First-principles data

CdI2-type MnI2 (at 6 GPa) was studied in LDA (remark: not the ground state), where its lowest optical phonon at the zone centre (negative if imaginary) equals 89.25 cm⁻¹.